First-principles data

Calculations on Al8Fe4Hf in I4/mmm with r2SCAN yield an average partial charge on hafnium by Bader partitioning of 1.39 e, an average partial charge on iron by Bader partitioning of -2.46 e and an average partial charge on aluminum by Bader partitioning of 1.06 e.
With r²SCAN+rVV10, we obtain for Cs2Cu3KP2 in R-3m an average partial charge on cesium by Bader partitioning of 0.67 e, an average partial charge on potassium by Bader partitioning of 0.82 e, an average partial charge on copper by Bader partitioning of 0.00 e and an average partial charge on phosphorus by Bader partitioning of -1.08 e.
Calculations on C7H9ClN4O2 in P-1 with r²SCAN+rVV10 yield an average partial charge on carbon by Bader partitioning of 0.59 e, an average partial charge on hydrogen by Bader partitioning of 0.06 e, an average partial charge on oxygen by Bader partitioning of -0.50 e, an average partial charge on nitrogen by Bader partitioning of -0.87 e and an average partial charge on chlorine by Bader partitioning of -0.16 e.
With r²SCAN+rVV10, we obtain for Bi2I9Tl3 in P21/c an average partial charge on thallium by Bader partitioning of 0.62 e, an average partial charge on bismuth by Bader partitioning of 1.17 e and an average partial charge on iodine by Bader partitioning of -0.47 e.
Calculations on K2SnO3 in Pnma with r2SCAN yield an average partial charge on potassium by Bader partitioning of 0.84 e, an average partial charge on tin by Bader partitioning of 2.36 e and an average partial charge on oxygen by Bader partitioning of -1.35 e.
With r2SCAN, we obtain for La2Mo2O9 in P1 an average partial charge on lanthanum by Bader partitioning of 2.27 e, an average partial charge on molybdenum by Bader partitioning of 2.75 e and an average partial charge on oxygen by Bader partitioning of -1.12 e.
Calculations on IrSr2Zn7 in P-4m2 with r2SCAN yield an average partial charge on strontium by Bader partitioning of 1.37 e, an average partial charge on iridium by Bader partitioning of -1.16 e and an average partial charge on zinc by Bader partitioning of -0.23 e.
With r2SCAN, we obtain for F6GaLa in R-3m an average partial charge on lanthanum by Bader partitioning of 2.46 e, an average partial charge on gallium by Bader partitioning of 2.20 e and an average partial charge on fluorine by Bader partitioning of -0.78 e.
Calculations on Ga4Mg9Pd11 in Cmmm with r2SCAN yield an average partial charge on magnesium by Bader partitioning of 1.58 e, an average partial charge on palladium by Bader partitioning of -1.36 e and an average partial charge on gallium by Bader partitioning of 0.20 e.
With r2SCAN, we obtain for As4HfNi3PdZr2 in Pm an average partial charge on hafnium by Bader partitioning of 1.67 e, an average partial charge on zirconium by Bader partitioning of 1.63 e, an average partial charge on nickel by Bader partitioning of -0.21 e, an average partial charge on palladium by Bader partitioning of -0.44 e and an average partial charge on arsenic by Bader partitioning of -0.97 e.
Calculations on Bi2O9Ra3Sr in P-3m1 with r2SCAN yield an average partial charge on radium by Bader partitioning of 1.64 e, an average partial charge on strontium by Bader partitioning of 1.59 e, an average partial charge on bismuth by Bader partitioning of 2.54 e and an average partial charge on oxygen by Bader partitioning of -1.29 e.
With r2SCAN, we obtain for CuLaNi in C2/m an average partial charge on lanthanum by Bader partitioning of 1.27 e, an average partial charge on nickel by Bader partitioning of -0.75 e and an average partial charge on copper by Bader partitioning of -0.53 e.
Calculations on Ba3O3S4V2 in P63 with r2SCAN yield an average partial charge on barium by Bader partitioning of 1.56 e, an average partial charge on vanadium by Bader partitioning of 1.81 e, an average partial charge on oxygen by Bader partitioning of -1.13 e and an average partial charge on sulfur by Bader partitioning of -1.22 e.
Calculations on CoO24P6V5 in P1 with r²SCAN+U yield an average partial charge on cobalt by Bader partitioning of 1.52 e, an average partial charge on vanadium by Bader partitioning of 2.09 e, an average partial charge on phosphorus by Bader partitioning of 3.90 e and an average partial charge on oxygen by Bader partitioning of -1.47 e.
With r²SCAN+U, we obtain for CdFeO6Te in P42nm an average partial charge on cadmium by Bader partitioning of 1.44 e, an average partial charge on iron by Bader partitioning of 2.01 e, an average partial charge on tellurium by Bader partitioning of 3.44 e and an average partial charge on oxygen by Bader partitioning of -1.15 e.
With r2SCAN, we obtain for Al2SrZn in Cmcm an average partial charge on strontium by Bader partitioning of 1.30 e, an average partial charge on zinc by Bader partitioning of -1.82 e and an average partial charge on aluminum by Bader partitioning of 0.26 e.
With r²SCAN+rVV10, we obtain for C17H13ClCuN2O6 in P-1 an average partial charge on nitrogen by Bader partitioning of -1.32 e, an average partial charge on hydrogen by Bader partitioning of 0.10 e, an average partial charge on copper by Bader partitioning of 1.20 e, an average partial charge on carbon by Bader partitioning of 0.20 e, an average partial charge on oxygen by Bader partitioning of -1.10 e and an average partial charge on chlorine by Bader partitioning of 3.30 e.
Calculations on C12H8BrClN2O4 in P-1 with r²SCAN+rVV10 yield an average partial charge on carbon by Bader partitioning of 0.26 e, an average partial charge on hydrogen by Bader partitioning of 0.18 e, an average partial charge on oxygen by Bader partitioning of -0.86 e, an average partial charge on nitrogen by Bader partitioning of -0.47 e, an average partial charge on bromine by Bader partitioning of -0.04 e and an average partial charge on chlorine by Bader partitioning of -0.20 e.
Calculations on FeRbSe3Zr in P21/m with r²SCAN+rVV10 yield an average partial charge on rubidium by Bader partitioning of 0.81 e, an average partial charge on iron by Bader partitioning of 0.59 e, an average partial charge on zirconium by Bader partitioning of 1.91 e and an average partial charge on selenium by Bader partitioning of -1.10 e.
Calculations on Cu6GaGe in P-6m2 with r2SCAN yield an average partial charge on copper by Bader partitioning of -0.02 e, an average partial charge on gallium by Bader partitioning of 0.20 e and an average partial charge on germanium by Bader partitioning of -0.09 e.
With r²SCAN+rVV10, we obtain for CaI6Mg2 in C2/m an average partial charge on calcium by Bader partitioning of 1.50 e, an average partial charge on magnesium by Bader partitioning of 1.68 e and an average partial charge on iodine by Bader partitioning of -0.81 e.
With r²SCAN+rVV10, we obtain for Au2KS4Sb in I222 an average partial charge on potassium by Bader partitioning of 0.86 e, an average partial charge on gold by Bader partitioning of 0.12 e, an average partial charge on antimony by Bader partitioning of 1.59 e and an average partial charge on sulfur by Bader partitioning of -0.67 e.
With r2SCAN, we obtain for IrPd2Ta in Amm2 an average partial charge on tantalum by Bader partitioning of 1.68 e, an average partial charge on iridium by Bader partitioning of -0.80 e and an average partial charge on palladium by Bader partitioning of -0.44 e.
Calculations on Ce2O9Se3 in Pnma with r²SCAN+U yield an average partial charge on cerium by Bader partitioning of 2.29 e, an average partial charge on selenium by Bader partitioning of 2.04 e and an average partial charge on oxygen by Bader partitioning of -1.19 e.
Calculations on Ca2In3PaTe6 in C2/m with r²SCAN+rVV10 yield an average partial charge on calcium by Bader partitioning of 1.46 e, an average partial charge on indium by Bader partitioning of 0.56 e, an average partial charge on protactinium by Bader partitioning of 1.86 e and an average partial charge on tellurium by Bader partitioning of -1.07 e.
With r²SCAN+rVV10, we obtain for Te4VZr in P2/m an average partial charge on zirconium by Bader partitioning of 1.70 e, an average partial charge on vanadium by Bader partitioning of 1.16 e and an average partial charge on tellurium by Bader partitioning of -0.72 e.
Calculations on Y8GeSi3Se4 in R-3m with r2SCAN yield an average partial charge on yttrium by Bader partitioning of 1.76 e, an average partial charge on germanium by Bader partitioning of -2.04 e, an average partial charge on silicon by Bader partitioning of -2.06 e and an average partial charge on selenium by Bader partitioning of -1.47 e.
Calculations on BaBr6TlY in P-31c with r²SCAN+rVV10 yield an average partial charge on thallium by Bader partitioning of 0.73 e, an average partial charge on barium by Bader partitioning of 1.58 e, an average partial charge on yttrium by Bader partitioning of 2.09 e and an average partial charge on bromine by Bader partitioning of -0.73 e.
Calculations on Co3Sn2 in R-3m with r2SCAN yield an average partial charge on cobalt by Bader partitioning of -0.12 e and an average partial charge on tin by Bader partitioning of 0.18 e.
Calculations on AgSn2Sr2 in C2/m with r2SCAN yield an average partial charge on strontium by Bader partitioning of 1.36 e, an average partial charge on silver by Bader partitioning of -0.66 e and an average partial charge on tin by Bader partitioning of -1.03 e.
With r2SCAN, we obtain for Ag5F2O4V in Amm2 an average partial charge on silver by Bader partitioning of 0.71 e, an average partial charge on vanadium by Bader partitioning of 2.23 e, an average partial charge on oxygen by Bader partitioning of -1.06 e and an average partial charge on fluorine by Bader partitioning of -0.75 e.
Calculations on Ni3Rb2S4 in P63/mmc with r2SCAN yield an average partial charge on rubidium by Bader partitioning of 0.82 e, an average partial charge on nickel by Bader partitioning of 0.48 e and an average partial charge on sulfur by Bader partitioning of -0.77 e.